{"formula": "Si(100)-2×1 saturated with one NH2 and one H per dimer (NH2 groups aligned on one side of the row)", "case": "those unreacted Si-H bonds that were held in place (2 per cell) around the step N-H* + MoO2Cl2 → N-MoO2Cl* + HCl, cell area 1.2 nm²", "xc": "finite-field PBEsol", "remark": "not checked against measurements; each bond is taken as a local mode", "summed infrared intensity of their stretches (before the step, field normal to the surface) [km/mol]": 35}